LiMg$_2$Pt$_3$Sb$_3$ (lithium magnesium platinum antimonide) in P3m1 was studied in r²SCAN, from the optical spectrum, where its plasma frequency of the Drude term equals 6.04 eV. NbBr$_2$F in C2/m was studied in r²SCAN, from the optical spectrum, where its plasma frequency of the Drude term equals 1.82 eV. Within PBEsol, from the optical spectrum, MgP in Fm-3m (wavelength: 532, thickness: 10) is found to have a plasma frequency of the Drude term of 6.21 eV. intermetallic LuPt in Cmcm (wavelength: 633, thickness: 10) was studied in PBEsol, from the optical spectrum, where its plasma frequency of the Drude term equals 5.19 eV.